First-principles data

Q: What does r2SCAN+rVV10 give for the etch step (*Si)(*SiH)Si(OH)2 + HF(g) → (*SiH)SiF(OH)2 + *SiH (HF breaking the Si-Si back bond; once the site has reacted with 1 H2O) on Si(110) with a monolayer of H (one on each outermost Si atom) (1.25 nm² cell)?
A: The change in the cell's outward dipole (at the transition state, from the surface before the step) is -0.04 e Å, the Hirshfeld charge of the reacting F atom (at the transition state) is -0.10 e, the Hirshfeld charge of the reacting H atom (at the transition state) is 0.09 e and the change in the cell's outward dipole (with the products adsorbed, from the surface before the step) is 0.00 e Å.

Q: What does r2SCAN+rVV10 give for the etch step (*Ge)(*GeH)2GeH + NF2(g) → (*Ge)(*GeH)2Ge• + NHF2(g) (NF2• taking H) on Ge(110) with a monolayer of H (one on each outermost Ge atom) (1.36 nm² cell)?
A: The change in the cell's outward dipole (at the transition state, from the surface before the step) is -0.20 e Å, the Hirshfeld charge of the reacting Ge atom (at the transition state) is 0.03 e, the Hirshfeld charge of the reacting H atom (at the transition state) is -0.04 e, the Hirshfeld charge of the reacting N atom (at the transition state) is 0.10 e and the change in the cell's outward dipole (after the step, with any gaseous product gone, from the surface before the step) is -0.02 e Å.

Task: estimate the r2SCAN+rVV10 result for the etch step (*Si)GeF3 + HF(g) + H2O(g) → *SiH + GeF4(g) + H2O(g) (HF breaking the last Ge-Si back bond, with H2O as the proton's relay; once the site has reacted with 2 HF) on H-terminated Si₀.₅Ge₀.₅(100)-(2×1) with one H per dimer atom (at the Ge that starts bonded to F at 1.73, F at 1.75, F at 1.75 and Si at 2.39 Å, whose 2.39 Å bond breaks, 1.22 nm² cell) (remark: may include the relief of strain in an etched pit; one random arrangement of the alloy).
Answer: change in the cell's outward dipole (after the step, with any gaseous product gone, from the surface before the step) 0.39 e Å